- melilite-type Y2Be2GeO7(201) slab, terminated by half a plane of O, with half a plane of O and O beneath, from the bulk band edges: r2SCAN ionization potential (IP) 6.95 eV
- monoclinic TeO2(100) slab [#15], O-terminated, with Te beneath, from the bulk band edges: r2SCAN+rVV10 ionization potential (IP) 7.09 eV
- tetragonal BaCa4Cu2N4(110) slab [#130], terminated by half a plane of Ba, with CuN2 beneath, from the bulk band edges: HSE06 ionization potential (IP) 2.45 eV
- hexagonal SiO2(10-10) slab [#182], terminated by half a plane of O, with Si2O beneath, from the bulk band edges: r2SCAN ionization potential (IP) 8.50 eV; vs experiment: SiO2 (amorphous): ionisation energy = 9.4 eV
- monoclinic Mg2Cd2TeSe3(001) slab [#5], terminated by half a plane of Se, with Cd beneath, from the bulk band edges: r2SCAN+rVV10 ionization potential (IP) 6.67 eV
- mawbyite (PbFe2(AsO4)2(OH)2), (201) surface, O-terminated, with 2 O beneath, from the bulk band edges: HSE06 ionization potential (IP) 8.13 eV
- CuZnF4 [C2/c], (101) surface, ending in 2 F over CuZn, from the bulk band edges: r2SCAN ionization potential (IP) 7.78 eV
- Sr2YbSbO6 [P21/c], (001) surface, ending in O over 2 Sr, from the bulk band edges: r2SCAN ionization potential (IP) 3.75 eV
- monoclinic TiGe2O6(100) slab [#15], O-terminated, with Ti beneath, from the bulk band edges: HSE06 ionization potential (IP) 9.33 eV
- monoclinic C2H6CdO6(001) slab [#14], HO-terminated, with half a plane of H, H and CO beneath, from the bulk band edges: HSE06 ionization potential (IP) 8.09 eV
- AgMg2GaTe4 [I-42m], (110) surface, ending in AgGaTe2 over Te, from the bulk band edges: r2SCAN+rVV10 ionization potential (IP) 5.68 eV
- monoclinic Rb8ZrMo6O24(11-1) slab [#12], terminated by half a plane of O, with O beneath, from the bulk band edges: r2SCAN ionization potential (IP) 6.15 eV
- tetragonal ordered Hg0.75Cd0.25S(110) slab [#121], HgCdS2-terminated, with Hg2S2 beneath, from the bulk band edges: r2SCAN+rVV10 ionization potential (IP) 5.86 eV
- melilite-type Sr2ZnSi2O7(110) slab, SiO-terminated, with 2 O beneath, from the bulk band edges: HSE06 ionization potential (IP) 7.51 eV
- tetragonal Ga4GeSb2Te(001) slab [#121], terminated by half a plane of Sb, with 2 Ga beneath, from the bulk band edges: r2SCAN+rVV10 ionization potential (IP) 4.83 eV
- rhombohedral YIn(BO3)2(0001) slab [#148], terminated by half a plane of In, with BO3 beneath, from the bulk band edges: r2SCAN ionization potential (IP) 6.57 eV